DFT results

crystal & symmetry & system & functional & result \\
\hline
Al$_2$UO$_6$ & #162 & temperature: 300 & DFT (PBEsol) & κ$_L$ in the highest-conductivity direction (BTE, PBEsol, 300 K) 20.96 W/mK; PBEsol Boltzmann-transport lattice thermal conductivity κ$_l$ along the lowest-κ direction at room temperature 20.74 W/mK; ratio of highest to lowest directional lattice thermal conductivity at room temperature from the Boltzmann transport equation with PBEsol 1.01; PBEsol-BTE mean phonon thermal conductivity at room temperature neglecting phonon-isotope scattering 20.84 W/mK; PBEsol-BTE average phonon linewidth normalized by frequency at room temperature 1.0 %; ratio of off-diagonal to total phonon thermal conductivity at room temperature in a PBEsol BTE calculation 2 % \\
Ba$_2$CaWO$_6$ & #87 & temperature: 300 & DFT (PBEsol) & κ$_L$ in the highest-conductivity direction (BTE, PBEsol, 300 K) 1.18 W/mK; PBEsol Boltzmann-transport lattice thermal conductivity κ$_l$ along the lowest-κ direction at room temperature 1.14 W/mK; ratio of highest to lowest directional lattice thermal conductivity at room temperature from the Boltzmann transport equation with PBEsol 1.04; PBEsol-BTE mean phonon thermal conductivity at room temperature neglecting phonon-isotope scattering 1.16 W/mK; PBEsol-BTE average phonon linewidth normalized by frequency at room temperature 6.4 %; ratio of off-diagonal to total phonon thermal conductivity at room temperature in a PBEsol BTE calculation 31 % \\
Zn2Pt3O8 & P63mc & temperature: 300 & DFT (PBEsol) & κ$_L$ in the highest-conductivity direction (BTE, PBEsol, 300 K) 19.93 W/mK; PBEsol-BTE mean phonon thermal conductivity at room temperature neglecting phonon-isotope scattering 15.33 W/mK; four-phonon scattering fraction for heat-carrying phonons at room temperature (BTE, PBEsol) 6 %; phonon mean free path at 50% cumulative lattice thermal conductivity at room temperature (BTE, PBEsol) 85.1 nm \\
PbFCl-type LaSeF & P4/nmm & temperature: 300 & DFT (PBEsol) & κ$_L$ in the highest-conductivity direction (BTE, PBEsol, 300 K) 4.22 W/mK; κ$_L$ along the lowest-κ$_L$ direction (PBEsol, 300 K) 3.85 W/mK; lattice thermal conductivity anisotropy ratio (max/min) at room temperature in PBEsol 1.1; PBEsol-BTE mean phonon thermal conductivity at room temperature neglecting phonon-isotope scattering 4.13 W/mK; PBEsol-BTE average phonon linewidth normalized by frequency at room temperature 2.5 %; phonon mean free path at 50% cumulative lattice thermal conductivity at room temperature (BTE, PBEsol) 16.3 nm \\
triclinic BiTaO$_4$ & - & temperature: 300 & DFT (PBEsol) & κ$_L$ in the highest-conductivity direction (BTE, PBEsol, 300 K) 2.61 W/mK; PBEsol-BTE mean phonon thermal conductivity at room temperature neglecting phonon-isotope scattering 2.20 W/mK; four-phonon scattering fraction for heat-carrying phonons at room temperature (BTE, PBEsol) 10 %; phonon mean free path at 50% cumulative lattice thermal conductivity at room temperature (BTE, PBEsol) 11.4 nm \\
InF3 & R-3c & temperature: 300 & DFT (PBEsol) & κ$_L$ in the highest-conductivity direction (BTE, PBEsol, 300 K) 4.89 W/mK; κ$_L$ along the lowest-κ$_L$ direction (PBEsol, 300 K) 3.30 W/mK; lattice thermal conductivity anisotropy ratio (max/min) at room temperature in PBEsol 1.5; PBEsol-BTE mean phonon thermal conductivity at room temperature neglecting phonon-isotope scattering 3.83 W/mK; PBEsol-BTE average phonon linewidth normalized by frequency at room temperature 4.8 %; phonon mean free path at 50% cumulative lattice thermal conductivity at room temperature (BTE, PBEsol) 12.3 nm \\
NaCoO$_2$ & #194 & temperature: 300 & DFT (PBEsol) & κ$_L$ in the highest-conductivity direction (BTE, PBEsol, 300 K) 43.59 W/mK; PBEsol-BTE mean phonon thermal conductivity at room temperature neglecting phonon-isotope scattering 31.68 W/mK; four-phonon scattering fraction for heat-carrying phonons at room temperature (BTE, PBEsol) 8 %; phonon mean free path at 50% cumulative lattice thermal conductivity at room temperature (BTE, PBEsol) 35.3 nm \\
ScF3 & Pnma & temperature: 300 & DFT (PBEsol) & κ$_L$ in the highest-conductivity direction (BTE, PBEsol, 300 K) 3.96 W/mK; PBEsol-BTE mean phonon thermal conductivity at room temperature neglecting phonon-isotope scattering 3.07 W/mK; four-phonon scattering fraction for heat-carrying phonons at room temperature (BTE, PBEsol) 13 %; phonon mean free path at 50% cumulative lattice thermal conductivity at room temperature (BTE, PBEsol) 3.0 nm \\